compound; symmetry; case; method; remark; surface energy [J/m2]
MnFe₆Co; #166; (112̄6) face; DFT (r2SCAN); -; 2.52
Sm₃Ni₃Sb₄; #220; (411) face, treated as non-magnetic; DFT (r2SCAN); -; 1.13
Ga₂BAs₃; #9; (331̄) face; DFT (r2SCAN); -; 0.81
NaCuO2; P21/c; (111) surface; r²SCAN+U+rVV10; -; 0.99
WCd₇As₁₆; #23; (132) face; r²SCAN+rVV10; may be polar; 0.58
Hf₂Ni; #140; (211) face, treated as non-magnetic; DFT (r2SCAN); -; 2.02
BaBiO₂Cl; #63; (010) face; DFT (r2SCAN); -; 0.32
SrCrO3; P4/mmm; (111) surface; DFT (r2SCAN); -; 0.98
AlTiTe3Cl; Pm; (001) surface; r²SCAN+D4; -; 0.08
Ta₄PtZn₂; #180; (101̄3) face; DFT (r2SCAN); -; 2.51
Li2Ba2CdTe2SeF2; Imm2; (010) surface; DFT (r2SCAN); -; 0.48
CaPbLaOF₅; #156; (112̄0) face; DFT (r2SCAN); -; 0.49
Cu₂NiSi; #64; (310) face, treated as non-magnetic; DFT (r2SCAN); perhaps lowered by a distortion; 1.53
Pt₂BP₇F₂₄; #6; (010) face; r²SCAN+rVV10; -; 0.09
BaLa₂Te₄; #122; (301) face; r²SCAN+rVV10; -; 0.70
Mg₆GeO₈; #225; (211) face; DFT (r2SCAN); -; 2.23
MgCd₄Te₅; #119; (001) face; r²SCAN+rVV10; -; 0.45
YHfN₂; #123; (001) face; DFT (r2SCAN); -; 1.27
Ag15Cd4O20; R3; (01-12) surface; DFT (r2SCAN); -; 0.94
Ti₉C₄O₂; #165; (101̄1) face; DFT (r2SCAN); -; 2.39
Hf3TaWSi3N; P-6c2; (10-12) surface; DFT (r2SCAN); -; 2.42
Mg5Ag4Ga2; Pbam; (120) surface; DFT (r2SCAN); -; 0.87
BaIn₂O₄; #62; (110) face; DFT (r2SCAN); -; 1.11
CoGa₄; #166; (101̄0) face, treated as non-magnetic; DFT (r2SCAN); perhaps lowered by a distortion; 0.99
OsIrSiP₇; #4; (010) face; DFT (r2SCAN); may be polar; 1.57
BaSiTeSe₂; #62; (111) face; DFT (r2SCAN); -; 0.34
Sr₂ZnO₃; #71; (112) face; DFT (r2SCAN); -; 1.00
ScH₂I; #14; (100) face; DFT (r2SCAN); -; 0.03
Co₅SiB₂; #140; (211) face; DFT (r2SCAN); -; 2.52
La2BC; C2/m; (40-1) surface; DFT (PBEsol); perhaps lowered by a distortion; 0.75
PbSi₁₇O₃₆; #82; (110) face; DFT (r2SCAN); -; 1.62
SrLa2Sb5Se4S8; P1; (100) surface; DFT (r2SCAN); -; 0.22